First-principles data

r2SCAN+rVV10 predicts that SrZnSnSe4 [I222] has a theoretical minimum vertical gap between the valence and conduction bands of 2.23 eV.
r2SCAN+rVV10 gives orthorhombic AlNa3As2 [No. 72] a static k value of 14.1.